{"compound": "As2 Ta1 W1(11-20) surface", "space_group": "P-6m2, hexagonal", "method": "r2SCAN+rVV10", "specific surface energy [J m⁻²]": 1.7}
{"compound": "orthorhombic zinc germanium dinitride", "method": "r2SCAN with the gap of HSE06, with independent particles", "extinction coefficient k of the film at 532 nm": 0.00, "n_film(532 nm)": 2.32}